Calculations on BiSbTe3 in R3m with PBEsol+D3 (remark: doubtful: the gap is so narrow that the bands may be crossed or inverted) yield a theoretical lowest direct bandgap of 0.087 eV.
Calculations on bismuth incorporated on the tellurium sublattice (BiTe) (next to 3 Re) in MoRe3S4Te4 in R3m, rhombohedral (on 1 of 8 sublattice sites) with r²SCAN (remark: doubtful: the average over energy may be far from the value at the Fermi level itself, and can even change the other way) yield a density of states N(E) averaged over approximately EF ± 0.4 eV of 0.278 states/eV per atom.